{"formula": "H/In0.5Ga0.5P(001)-(2×2)", "case": "reaction Zn(C2H5)2(g) + H* → ZnC2H5* + C2H6(g) (exchange with a surface group; the molecule's C atom bonds to the surface group's H atom, and the rest of the molecule stays on the surface) at a surface P atom, one H per dimer, 1.28 nm² cell", "xc": "rev-vdW-DF2//r²SCAN+rVV10", "remark": "not checked against measurements; one random arrangement of the alloy", "E_ads before reaction (negative = bound) [eV]": -0.63, "E(separated products) − E(separated reactants) [eV]": -1.10, "energy of reaction with all products still adsorbed, relative to the isolated reactants [eV]": -1.31, "energy change on desorption of the product molecule (adsorbed → gas) [eV]": 0.21}
{"formula": "hydrogen-covered InN(000-1)", "case": "reaction GaCl(g) + H* → GaHCl* (insertion in a surface bond) at a surface N atom, three-quarters of the surface atoms H-terminated, A = 1.30 nm² per cell", "xc": "rev-vdW-DF2//r²SCAN+rVV10", "remark": "not checked against measurements", "reactant adsorption energy (negative if bound) [eV]": -1.48, "product energy referenced to the separated reactants [eV]": -0.47}
{"formula": "Si(110):H (1 H per top Si)", "case": "etch step Cl2(g) → Cl (on the site's neighbour Si) + Cl (on the site's own Si), with the surface's Si-Si parted (the first reaction of Cl2 near the Si-Si back bond of (*Si)(*SiH)2SiH), simulation box with 1.25 nm² in-plane area", "xc": "r²SCAN+rVV10", "remark": "not checked against measurements", "E_ads of the reactant (negative if bound) [eV]": -0.22, "relative energy of the product (separated reactants = 0) [eV]": -2.58}
{"formula": "Ge(001)-2x1:H", "case": "reaction SnCl4(g) + H* → SnCl3* + HCl(g) (exchange with a surface group; the two bonds swap partners) at a surface Ge atom, slab model with a 2.56 nm² lateral cell", "xc": "HSE06-D3(BJ)//r²SCAN+rVV10", "remark": "not checked against measurements", "reactant adsorption energy (negative if bound) [eV]": -0.64, "energy of reaction between isolated reactants and isolated products [eV]": -0.86}
{"formula": "F-covered amorphous SiO2 (4.1 F atoms/nm²)", "case": "etch step (*O)SiF3 + F(g) → *O• + SiF4(g) (F• breaking the last Si-O back bond, from the Si side; once the site has reacted with 2 HF), bonded neighbors of one Si in the initial state: F (1.56 Å), F (1.57 Å), F (1.57 Å), O (1.60 Å), lateral cell area 1.45 nm²", "xc": "HSE06-D3(BJ)//r²SCAN+rVV10 with a CCSD(T) cluster correction", "remark": "not checked against measurements; one patch of a glass that a learned potential made; one site of one small amorphous model; the surface is metastable, as it has a lower form", "reactant adsorption energy before reaction (negative means binding) [eV]": 0.00, "E_rxn, isolated reactants to isolated products [eV]": -0.30, "energy of the adsorbed products relative to the separated reactants, before desorption [eV]": -0.72, "energy of the desorbed gaseous product relative to its adsorbed state [eV]": 0.42}
{"formula": "clean bixbyite-type In2O3(111)", "case": "etch step Br2(g) → Br (on 1 O) + Br (on 2 In) (Br2 breaking its Br-Br bond), simulation box with 1.78 nm² in-plane area", "xc": "RPBE//r²SCAN+rVV10", "remark": "not checked against measurements", "E_ads of the reactant (negative if bound) [eV]": -0.02, "relative energy of the product (separated reactants = 0) [eV]": -0.52}
{"formula": "hydroxylated wurtzite ZnO(10-10) with 3.0 singly coordinated (terminal) OH, 3.0 bridging OH and 3.0 H2O per nm²", "case": "reaction O-H* + ZnEt2 → O-ZnEt* + C2H6 (first ligand exchange), slab model with a 1.34 nm² lateral cell", "xc": "rev-vdW-DF2//r²SCAN+rVV10", "remark": "not checked against measurements", "reactant adsorption energy (negative if bound) [eV]": -0.56, "energy of reaction between isolated reactants and isolated products [eV]": -1.30, "reaction energy at the most stable site found, from separated reactants to separated products [eV]": -1.55, "E(adsorbed products) − E(separated reactants), before desorption [eV]": -1.50, "energy needed to release the adsorbed product into the gas phase [eV]": 0.20}
{"formula": "Si0.5Ge0.5(100) with mixed Si-OH/Ge-H dimer termination, on alternate sides of the row", "case": "etch step (*GeH)(*Si)2Si(OH) + HCl(g) → (*GeH)(*Si)SiCl(OH) + *SiH (HCl breaking the Si-Si back bond), initial-state d(Si–O) = 1.66 Å, d(Si–Si) = 2.35, 2.37 Å, d(Si–Ge) = 2.47 Å, 1.22 nm² surface cell", "xc": "RPBE//r²SCAN+rVV10", "remark": "not checked against measurements; one random arrangement of the alloy", "reactant adsorption energy before reaction (negative means binding) [eV]": -0.14, "energy of reaction, separated reactants to product [eV]": -0.06}